Simulation summary

With DFT-PBEsol, we obtain for WSiC2 (space group P3m1) (ordering with P3m1 symmetry, 12% of pairs unlike) an energy of formation of 0.19 eV/atom. With LAK, we obtain for HfWZr2Si4 (space group Pm) (remark: doubtful: it includes the strain energy of another functional's geometry) an energy of formation of -0.56 eV/atom. With revPBE, we obtain for ordered Hf0.75Zr0.25N (space group Pm-3m) an energy of formation of -1.59 eV/atom. With DFT-PBE, we obtain for SnZrSr2O6 (space group Amm2) (remark: doubtful: it includes the strain energy of another functional's geometry) an energy of formation of -2.74 eV/atom.